First-principles data

compound; space group; theory; result; measured
Ca2(SO3)2·H2O; No. 60; r2SCAN shifted to the HSE06 gap; "refractive index at 589 nm for light polarized along a 1.66; refractive index n along [010] at λ = 589 nm 1.65; RI at 589 nm (along c) 1.70"; -
RuW2Te4; P1; r2SCAN+rVV10 shifted to the HSE06 gap; "index of refraction at 589 nm for light polarized 40° from the c-axis 3.74; real part of the refractive index at 589 nm with the electric field 37° off the a axis 4.02; index of refraction at 589 nm for light polarized 50° from the c-axis 4.22"; -
Li2Ti2CoRhSn2; No. 115; r2SCAN shifted to the HSE06 gap; "ordinary index no at 589 nm (E ⊥ c) 7.17; RI at 589 nm (along c) 6.15"; -
CsRb(NH2)2; No. 6; r2SCAN+rVV10 shifted to the HSE06 gap; "refractive index n along [010] at λ = 589 nm 1.64; refractive index at 589 nm approximately along c* 1.67; real part of the refractive index at 589 nm with the electric field 4° off the a axis 1.74"; -
GeS; No. 156; r2SCAN+rVV10 shifted to the HSE06 gap; "ordinary index no at 589 nm (E ⊥ c) 3.13; RI at 589 nm (along c) 2.87"; GeS (Pnma): refractive index = 3.267 (at 589 nm)
BaCuBS3; No. 12; r2SCAN shifted to the HSE06 gap; "index of refraction at 589 nm for light polarized 13° from the c-axis 2.26; real part of the refractive index at 589 nm with the electric field 11° off the a axis 2.45; refractive index n along [010] at λ = 589 nm 3.29"; -
C6H8Cu2Mo3N6O10; P-1; r2SCAN+rVV10 shifted to the HSE06 gap; "real part of the refractive index at 589 nm with the electric field 20° off the a axis 2.01; index of refraction at 589 nm for light polarized 8° from the c-axis 2.14; refractive index for 589 nm light polarised at an angle of 25° to the b-axis 2.29"; -
Cs2Ti(BO3)2; No. 166; r2SCAN shifted to the HSE06 gap; "ordinary index no at 589 nm (E ⊥ c) 1.89; RI at 589 nm (along c) 1.77"; -
Sr2P2S6·10H2O; No. 2; r2SCAN+rVV10 shifted to the HSE06 gap; "refractive index for 589 nm light polarised at an angle of 26° to the b-axis 1.86; index of refraction at 589 nm for light polarized 54° from the c-axis 1.90; index of refraction at 589 nm for light polarized 36° from the c-axis 1.93"; -
C3H5KO4; P21/c; r2SCAN+rVV10 shifted to the HSE06 gap; "real part of the refractive index at 589 nm with the electric field 48° off the a axis 1.50; index of refraction at 589 nm for light polarized 33° from the c-axis 1.59; refractive index n along [010] at λ = 589 nm 1.62"; -
LiBe2AsH2; P21/m; r2SCAN shifted to the HSE06 gap; "index of refraction at 589 nm for light polarized 30° from the c-axis 2.23; refractive index n along [010] at λ = 589 nm 2.40; real part of the refractive index at 589 nm with the electric field 56° off the a axis 2.47"; -
CaCoP2O7; No. 2; r2SCAN+U shifted to the HSE06 gap; "real part of the refractive index at 589 nm with the electric field 34° off the a axis 1.69; refractive index for 589 nm light polarised at an angle of 28° to the b-axis 1.70; index of refraction at 589 nm for light polarized 9° from the c-axis 1.72"; -
CuFeCl5; No. 2; r2SCAN+U+rVV10 shifted to the HSE06 gap; "real part of the refractive index at 589 nm with the electric field 32° off the a axis 1.97; refractive index for 589 nm light polarised at an angle of 44° to the b-axis 2.15; index of refraction at 589 nm for light polarized 7° from the c-axis 2.48"; -
LaAt3; No. 63; r2SCAN+rVV10 shifted to the HSE06 gap; "refractive index at 589 nm for light polarized along a 2.71; refractive index n along [010] at λ = 589 nm 2.54; RI at 589 nm (along c) 2.74"; -
RbPbPdF6; No. 74; r2SCAN shifted to the HSE06 gap; "refractive index at 589 nm for light polarized along a 1.71; refractive index n along [010] at λ = 589 nm 1.95; RI at 589 nm (along c) 1.72"; -
FrCuMgSe2; No. 67; r2SCAN+rVV10 shifted to the HSE06 gap; "refractive index at 589 nm for light polarized along a 2.22; refractive index n along [010] at λ = 589 nm 2.20; RI at 589 nm (along c) 2.25"; -
Na9Co2O7; No. 29; r2SCAN+U shifted to the HSE06 gap; "refractive index at 589 nm for light polarized along a 1.78; refractive index n along [010] at λ = 589 nm 1.79; RI at 589 nm (along c) 1.78"; -
Rb2Ra2O3; No. 12; r2SCAN+rVV10 shifted to the HSE06 gap; "refractive index n along [010] at λ = 589 nm 2.01; real part of the refractive index at 589 nm with the electric field 33° off the a axis 2.02; index of refraction at 589 nm for light polarized 45° from the c-axis 2.27"; -
In2CrTeO8; No. 65; r2SCAN shifted to the HSE06 gap; "refractive index at 589 nm for light polarized along a 2.35; refractive index n along [010] at λ = 589 nm 1.97; RI at 589 nm (along c) 2.19"; -
Li2Ga2GeS6; No. 43; r2SCAN shifted to the HSE06 gap; "refractive index at 589 nm for light polarized along a 2.29; refractive index n along [010] at λ = 589 nm 2.26; RI at 589 nm (along c) 2.27"; -
Ca2CeZrAs4; No. 10; r2SCAN shifted to the HSE06 gap; "refractive index at 589 nm for light polarized along a 3.01; refractive index n along [010] at λ = 589 nm 3.14; refractive index at 589 nm normal to the ab plane 3.21"; -
barite (BaSO4); -; r2SCAN shifted to the HSE06 gap; "refractive index at 589 nm for light polarized along a 1.69; refractive index n along [010] at λ = 589 nm 1.67; RI at 589 nm (along c) 1.67"; refractive index = 1.636 (barite, at 589 nm, single value), refractive index = 1.648 (baryte, at 589.3 nm)
SbI3Br2Cl6; No. 2; r2SCAN+rVV10 shifted to the HSE06 gap; "refractive index for 589 nm light polarised at an angle of 32° to the b-axis 1.87; index of refraction at 589 nm for light polarized 21° from the c-axis 2.58; real part of the refractive index at 589 nm with the electric field 30° off the a axis 2.74"; -
MnNpBr6; R-3; r2SCAN+U+rVV10 shifted to the HSE06 gap; "ordinary index no at 589 nm (E ⊥ c) 2.19; RI at 589 nm (along c) 2.23"; -
Li2CaAt4; No. 12; r2SCAN shifted to the HSE06 gap + SOC; "index of refraction at 589 nm for light polarized 14° from the c-axis 2.31; refractive index n along [010] at λ = 589 nm 2.32; real part of the refractive index at 589 nm with the electric field 40° off the a axis 2.33"; -
CaHCl2; No. 12; r2SCAN+rVV10 shifted to the HSE06 gap; "refractive index (589 nm, nearly ⊥ bc plane) 1.62; refractive index n along [010] at λ = 589 nm 1.66; index of refraction at 589 nm for light polarized 5° from the c-axis 1.67"; -
EuGa2Br8; No. 12; r2SCAN+rVV10 shifted to the HSE06 gap; "refractive index n along [010] at λ = 589 nm 1.76; real part of the refractive index at 589 nm with the electric field 5° off the a axis 1.83; refractive index at 589 nm approximately along c* 1.84"; -
K2Mg2InCl7; I4/mmm; r2SCAN+rVV10 shifted to the HSE06 gap; "ordinary index no at 589 nm (E ⊥ c) 1.80; RI at 589 nm (along c) 1.79"; -
Tl2Hf(BO3)2; No. 166; r2SCAN+rVV10 shifted to the HSE06 gap; "ordinary index no at 589 nm (E ⊥ c) 2.15; RI at 589 nm (along c) 2.03"; -
C12H12N2O4; P-1; r2SCAN+rVV10 shifted to the HSE06 gap; "real part of the refractive index at 589 nm with the electric field 15° off the a axis 1.56; refractive index for 589 nm light polarised at an angle of 53° to the b-axis 1.83; index of refraction at 589 nm for light polarized 37° from the c-axis 1.94"; -
Sr5Cr2N7; P-1; r2SCAN shifted to the HSE06 gap; "index of refraction at 589 nm for light polarized 33° from the c-axis 2.47; real part of the refractive index at 589 nm with the electric field 43° off the a axis 2.59; refractive index for 589 nm light polarised at an angle of 41° to the b-axis 2.73"; -
Fe7Si2O12; No. 15; r2SCAN+U shifted to the HSE06 gap; "refractive index n along [010] at λ = 589 nm 1.44; real part of the refractive index at 589 nm with the electric field 39° off the a axis 1.82; index of refraction at 589 nm for light polarized 20° from the c-axis 1.94"; -